α-uranium trioxide(101̄0) (P3̄m1), 13.0 Å film
functional: PBEsol
ionisation energy: 7.4 eV

tetragonal Zr₂Ag₃ (P4/nmm)
functional: mBEEF
remark: doubtful: it includes the strain energy of another functional's geometry
E_form: -0.1 eV atom⁻¹